Crystal; Space group; System; Method; Remark; Result
zincblende Si0.5Ge0.5; -; point defect Pd_Si, ordered alloy, total magnetic moment 0 μB for q = 0 and 1 μB for q = -1; HISS; "the same atoms are lower as another defect; the spin is unsure; other motions may carry the capture; the carrier changes its orbital on the way; such barriers missed their lab check, and real ones can be far lower"; Eb (Marcus), hole capture, q = -1 0.69 eV
Pd5SnSi; P4/mmm; -; r2SCAN + Boltzmann transport with electron-phonon scattering; this method missed its lab check on Hall coefficients for a constant mean free path; "ordinary Hall coefficient for B ∥ a and ωcτ ≪ 1 at 295 K (RH < 0 for electrons) 4.98 ×10⁻¹⁰ m³/C; initial slope dρ_H/dB of the ordinary Hall resistivity at 295 K for B ∥ c (negative if electron-like) 0.821 ×10⁻¹⁰ m³/C; ordinary RH at 295 K (low-field limit, directional average, negative if electron-like) 3.60 ×10⁻¹⁰ m³/C; phonon-limited Hall mobility at 295 K from direction-averaged transport coefficients 28 cm²/(V s)"
single In atom on free-standing graphene with a six-atom vacancy (one ring removed) whose 6 edge atoms are substituted by O; -; -; RPBE on r2SCAN+rVV10 geometries; the same calculation in r2SCAN+rVV10 missed its lab check; "maximum binding energy over all sites, relative to the free atom (positive = bound) 0.49 eV; penetration transition-state energy vs. free atom -0.45 eV; ΔE at the most stable site, relative to an adatom on the defect-free sheet -0.13 eV; energy at the top of the pass-through path measured from the adatom state on the pristine monolayer -0.09 eV"
polar Pca2₁ phase of HfO2 with 3.12 cat.% Sr and compensating vacancies on 1.56% of O sites; -; zero pressure, one Hf31SrO63 SQS; r2SCAN+rVV10; -; "density 10.312 g/cm3; effective polar optical phonon frequency 306 cm-1"
gas-phase reaction MoF6 + H2O2 → Mo(OOH)F5 + HF; -; -; ωB97M-V//ωB97X-D3(BJ); this method missed its lab check on transition metals' reaction enthalpies; "enthalpy change of the reaction at 298 K 5.9 kJ/mol; ΔG_rxn (100 °C, 1 bar) 9.6 kJ/mol; ΔG_rxn (200 °C, 1 bar) 10.5 kJ/mol; ΔG_rxn (300 °C, 1 bar) 11.2 kJ/mol; ΔG_rxn (400 °C, 1 bar) 11.9 kJ/mol"
amorphous Al2O3 with 7.2 OH per nm²; -; "MoOCl4 adsorbed on a full inhibitor layer of (dimethylamino)trimethylsilane (bound by SiMe3(NMe2) + H* → SiC3H9* + C2H7N; 2.7 per nm²), 1.11 nm² cell"; r2SCAN+rVV10; "one patch of a glass that a learned potential made; the slab has a lower form"; "d(Cl_ads–H_surf), shortest 2.36 angstrom; height of the precursor Mo atom above the topmost heavy atom of the undisturbed layer 0.3 angstrom; net QTAIM (Bader) charge of the adsorbed species -0.06 e"
Ni(iPr-amd) adsorbed on Al/Ni-terminated NiAl(110); -; iPr-amd: N,N'-diisopropylacetamidinate; optB88-vdW//rev-vdW-DF2; the same calculation in rev-vdW-DF2 missed its lab check; formation energy relative to Ni(s), CH4(g), NH3(g) and H2(g) 5.81 eV
W(OH)F4_ads → WOF4_ads + H_ads on silicon-terminated tetragonal WSi2(112); -; -; rev-vdW-DF2; -; "dTS(O-H), breaking bond 1.12 angstrom; magnitude of the TS imaginary frequency with the slab atoms held fixed 576 cm-1; net Bader charge of the adsorbate at the transition state -0.88 e; zero-point energy contribution to the forward activation barrier -0.17 eV"
Et2S adsorbed on bare Cu(111); -; coverage 1.14 × 10¹⁴ cm⁻², molecular state; vdW-DF2; -; shortest bond from adsorbate S to surface Cu 2.52 angstrom
the reaction NH* + O* → OH* + N* on Ir(211); -; -; harmonic transition-state theory on RPBE//rev-vdW-DF2; -; "log10(kf/s⁻¹) at 200 °C, per site at unit coverages -1.5; log10(kf/s⁻¹) at 300 °C, per site at unit coverages 0.9; log10(kf/s⁻¹) at 400 °C, per site at unit coverages 2.6; base-10 logarithm of the per-site reverse rate constant in s⁻¹ at 300 °C and unit coverages 2.3"
InGaZnO4 (amorphous); -; "O atom (neighbours Zn at 1.89 Å (which has 4 O), Zn at 1.91 Å (3 O), In at 2.07 Å (5 O); 2.46 Å from the defect) at an O vacancy (charge 0; the missing O was bonded to 1 In, 1 Ga and 1 Zn; nearest metals In at 1.4 Å, Ga at 1.6 Å, Zn at 2.3 Å, Zn at 2.8 Å and Zn at 3.0 Å)"; HSE06 ΔSCF on r2SCAN geometries; "not checked against measurements; a learned potential made the glass"; oxygen 1s core-level binding energy minus its mean value in the film without defects -0.18 eV
H⁻ production by DEA to gas-phase OsH4 with OsH3 as the neutral fragment; -; -; r2SCAN-D4//ωB97X-D3(BJ); not checked against measurements; thermochemical reaction threshold ΔE(0 K) 2.33 eV